First-principles data

* Ba₃In₂Ge₂ (010) (space group Immm, No. 71), thickness t = 10.1 Å: r²SCAN surface energy γ 0.69 J/m^2
* TiTa₂ (110) (space group I4/mmm, No. 139), thickness t = 7.0 Å: PBEsol+SOC average DOS within approximately ±0.2 eV of the Fermi level 1.586 states/eV per atom
* Hf₃PtSe₈ (space group C2/m, No. 12), two-dimensional (2D) nanosheet, 2L: LDA calculated minimum vertical band gap 0.418 eV
* Mg₂Co₂Ge (space group C2/m, No. 12), As-on-Ge substitution (As(Ge)), 1/6 substitution: MS-PBEl average DOS within approximately ±0.4 eV of the Fermi level 0.576 states/eV per atom, spin polarization near EF -4.68 %
* Pb₃CdSnTe₅ (space group Cm, No. 8), In-on-Pb substitution (In(Pb)) (site 2 of 3), 1/9 substitution: PBEsol a 7.729 Å, length of lattice vector b 4.456 Å, c 18.38 Å, ⟨dNN⟩ (dopant site, 6-fold coordination) 3.122 Å, relative change in volume per atom -0.871 %
* CsGdTe₄ (100) (space group P4/nbm, No. 125), thickness t = 6.8 Å: PBEsol+U+SOC (remark: doubtful: it includes the strain energy of another functional's geometry) surface energy γ 0.39 J/m^2
* cubic perovskite CsEuF₃, Ca-on-Eu substitution (Ca(Eu)), 1/8 substitution: PBEsol energy of substitution -0.71 eV
* BeAg2SiSe4 (space group I-4): HSE06 atomic volume 22.4 A^3/atom
* CdAl₄Sb₄S (space group R3m, No. 160): SevenNet-0 (machine-learned potential) (remark: without LO-TO splitting) highest optical phonon frequency at Γ 404 cm^-1
* W₂MnB₂ (space group P4/mbm, No. 127), neutral H in an interstitial position (Hᵢ), periodic cell with 30 atoms: HSE06 (remark: not the ground state) average DOS within approximately ±0.4 eV of the Fermi level 0.260 states/eV per atom, spin polarization near EF 13.76 %, net spin magnetic moment per cell 17.88 μ_B, maximum local spin moment 3.229 μ_B
* CoPt2Ni4 (space group C2/m), (110) surface, 10.0 Å film: EAM (force field) surface energy γ 2.63 J/m^2
* KLaYMnO₅ (space group Imm2, No. 44): r²SCAN density 5.142 g/cm³, average nearest-neighbor distance 2.210 Å, a 3.840 Å, length of lattice vector b 6.007 Å, c 11.25 Å, mean bond length at the Y site for 7-fold coordination 2.368 Å